When LaCuO3 (Pbcm) is calculated with r2SCAN meta-GGA, the La RMS displacement per axis at 298 K is 0.068 angstrom, the Cu RMS displacement per axis at 298 K is 0.068 angstrom and the O RMS displacement per axis at 298 K is 0.084 angstrom.
We ran r2SCAN+rVV10 on PbF₄ (I4/mmm) and found that its formation energy is -2.1 eV/atom. Experiment gives it a formation enthalpy of -225.1 kcal/mol (single crystal, 298 K).